First-principles data

* cristobalite-type boron arsenate: r²SCAN (remark: signs depend on the cell's orientation) second harmonic generation (SHG) coefficient d14 2.44 pm/V, second harmonic generation (SHG) coefficient d31 1.64 pm/V
* silver tungsten sulfide (P-42m): r²SCAN (remark: signs depend on the cell's orientation) second harmonic generation (SHG) coefficient d14 4.69 pm/V